First-principles data

Calculations on gaseous BF2Cl (name: chlorodifluoroborane) with r²SCAN-D4//ωB97X-D3(BJ) (remark: not checked against measurements; the ion is at best metastable) yield an adiabatic electron affinity of -0.01 eV and an anion vertical detachment energy of 1.66 eV.
Calculations on gaseous C2F5Cl (name: chloropentafluoroethane) with CCSD(T)//ωB97X-D3(BJ) (remark: not checked against measurements) yield an adiabatic electron affinity (the anion is much stretched) of 0.54 eV.
With ωB97M-V//ωB97X-D3(BJ), we obtain for gaseous CH3S(O)CH2 (remark: not checked against measurements) an adiabatic electron affinity of 1.65 eV.
Calculations on gaseous C5F12 (name: perfluoropentane) with PBE0-D3(BJ)//ωB97X-D3(BJ) (remark: not checked against measurements) yield an adiabatic electron affinity (the anion is much stretched) of 0.20 eV and an anion vertical detachment energy (the anion is much stretched) of 3.26 eV.
Calculations on gaseous LiF (name: lithium fluoride) with B2GP-PLYP-D3(BJ)//ωB97X-D3(BJ) yield an adiabatic electron affinity of 0.36 eV.
Calculations on gaseous pyrazine with PBE0-D3(BJ)//ωB97X-D3(BJ) (remark: this method's mean absolute error is over its lab check's limit; more diffuse functions might bind the anion more; the ion is at best metastable) yield an adiabatic electron affinity of 0.05 eV.
With B2GP-PLYP-D3(BJ)//ωB97X-D3(BJ), we obtain for gaseous ZnMe(OiPr) (name: isopropoxo(methyl)zinc) (remark: not checked against measurements; the ion is at best metastable) an adiabatic electron affinity of -0.23 eV and an anion vertical detachment energy of 0.89 eV.
With B2GP-PLYP-D3(BJ)//ωB97X-D3(BJ), we obtain for gaseous S(O)H (name: hydridooxosulfur) an adiabatic electron affinity of 1.20 eV.
With ωB97M-V//ωB97X-D3(BJ), we obtain for gaseous MoMe3 (name: trimethylmolybdenum) (remark: not checked against measurements; a ground state's spin is unsure) an adiabatic electron affinity of 0.36 eV and an anion vertical detachment energy of 1.23 eV.
Calculations on gaseous V(SiH3)Cl2 (name: dichloro(silyl)vanadium) with ωB97M-V//ωB97X-D3(BJ) (remark: not checked against measurements) yield an adiabatic electron affinity of 2.85 eV.
Calculations on gaseous InMe3(PMe3) (name: trimethyl(trimethylphosphine)indium) with PBE0-D3(BJ)//ωB97X-D3(BJ) (remark: not checked against measurements; the ion is at best metastable; a dipole-bound anion wouldn't show in this basis) yield an adiabatic electron affinity (the anion is in loosely held pieces) of -0.30 eV.
Calculations on gaseous Si(nPr)Cl2 (name: dichloro(propyl)silicon) with B2GP-PLYP-D3(BJ)//ωB97X-D3(BJ) yield an adiabatic electron affinity of 2.13 eV.
With CCSD(T)//ωB97X-D3(BJ), we obtain for gaseous NbBr2 (name: niobium dibromide) (remark: not checked against measurements; a ground state's spin is unsure) an adiabatic electron affinity of 1.61 eV and an anion vertical detachment energy of 1.82 eV.
With ωB97M-V//ωB97X-D3(BJ), we obtain for gaseous GeH(C2H4) (name: (ethylene)hydridogermanium) (remark: not checked against measurements) an adiabatic electron affinity of 1.51 eV.
With ωB97M-V//ωB97X-D3(BJ), we obtain for gaseous YClBr (name: bromochloroyttrium) (remark: not checked against measurements) an adiabatic electron affinity of 1.64 eV.
With r²SCAN-D4//ωB97X-D3(BJ), we obtain for gaseous IrH(PF3) (name: hydrido(trifluorophosphine)iridium) (remark: not checked against measurements; includes a large, rough spin-orbit shift) an adiabatic electron affinity of 2.19 eV.
Calculations on gaseous InMe2(dmae) (name: (2-dimethylaminoethoxo)dimethylindium) with ωB97M-V//ωB97X-D3(BJ) (remark: not checked against measurements; the ion is at best metastable; a dipole-bound anion wouldn't show in this basis) yield an adiabatic electron affinity (the anion is rearranged) of -0.15 eV.
Calculations on gaseous Si(nPr)F (name: fluoro(propyl)silicon) with ωB97M-V//ωB97X-D3(BJ) (remark: not checked against measurements) yield an adiabatic electron affinity of 0.37 eV.
Calculations on gaseous HfCl(NH2)3 (name: triamidochlorohafnium) with ωB97M-V//ωB97X-D3(BJ) (remark: not checked against measurements; the ion is at best metastable; a dipole-bound anion wouldn't show in this basis) yield an adiabatic electron affinity of -0.37 eV.
Calculations on gaseous TeOF3 (name: trifluorooxotellurium) with PBE0-D3(BJ)//ωB97X-D3(BJ) (remark: this method's mean absolute error is over its lab check's limit) yield an adiabatic electron affinity of 4.57 eV.
With ωB97M-V//ωB97X-D3(BJ), we obtain for gaseous CF3OCCF2 (remark: not checked against measurements) an adiabatic electron affinity of 2.84 eV.
Calculations on gaseous Ti(NH2)(NMe2)2 (name: amidobis(dimethylamido)titanium) with PBE0-D3(BJ)//ωB97X-D3(BJ) (remark: not checked against measurements; a ground state's spin is unsure; the ion is at best metastable) yield an adiabatic electron affinity of 0.01 eV and an anion vertical detachment energy of 0.48 eV.
Calculations on gaseous Ti(SiMe3)Cl2 (name: dichloro(trimethylsilyl)titanium) with ωB97M-V//ωB97X-D3(BJ) (remark: not checked against measurements) yield an adiabatic electron affinity of 2.03 eV.
Calculations on gaseous SiHBr2I (name: dibromoiodosilane) with r²SCAN-D4//ωB97X-D3(BJ) (remark: not checked against measurements) yield an adiabatic electron affinity of 1.36 eV and an anion vertical detachment energy of 2.72 eV.
With ωB97M-V//ωB97X-D3(BJ), we obtain for gaseous AlMe(SiCl3) (name: methyl(trichlorosilyl)aluminium) (remark: not checked against measurements) an adiabatic electron affinity of 2.25 eV.
With r²SCAN-D4//ωB97X-D3(BJ), we obtain for gaseous NiPr (name: isopropylnitrene) (remark: this method's mean absolute error is over its lab check's limit) an adiabatic electron affinity of 0.33 eV.
Calculations on gaseous BS (name: boron monosulfide) with PBE0-D3(BJ)//ωB97X-D3(BJ) (remark: this method's mean absolute error is over its lab check's limit) yield an adiabatic electron affinity of 2.17 eV.
Calculations on gaseous Si(NEt2) (name: (diethylamido)silicon) with ωB97M-V//ωB97X-D3(BJ) (remark: not checked against measurements; a ground state's spin is unsure; more diffuse functions might bind the anion more) yield an adiabatic electron affinity of 0.07 eV and an anion vertical detachment energy of 0.14 eV.
Calculations on gaseous iPrCp (name: isopropylcyclopentadienyl radical) with ωB97M-V//ωB97X-D3(BJ) yield an adiabatic electron affinity of 1.71 eV.
Calculations on gaseous SbH2(vinyl) (name: dihydrido(vinyl)antimony) with r²SCAN-D4//ωB97X-D3(BJ) (remark: not checked against measurements; the ion is at best metastable) yield an adiabatic electron affinity of -0.32 eV and an anion vertical detachment energy of 0.68 eV.
With ωB97M-V//ωB97X-D3(BJ), we obtain for gaseous Cu(NH3) (name: amminecopper) (remark: not checked against measurements; the ion is at best metastable) an adiabatic electron affinity of 0.24 eV and an anion vertical detachment energy of 0.27 eV.
With ωB97M-V//ωB97X-D3(BJ), we obtain for gaseous C9H12 (SMILES CC1=C(C)C(C)=C(C)[C]1) (remark: not checked against measurements) an adiabatic electron affinity of 1.32 eV.